H diffusing inward at the Si-terminated C49-TiSi2(021) surface, axes a < c < b, 1.2 H atoms/nm², from its most stable site on the surface to that up to 2.37 Å deep | rev-vdW-DF2 (remark: not checked against measurements; the real surface would probably be partly covered by its own adatoms; the highest saddle was missed, so the barrier is only a lower bound; the saddle leads back to the surface on both sides, so it isn't this hop's and may be wrong) | ν0(300 °C) 1.1e+13 s⁻¹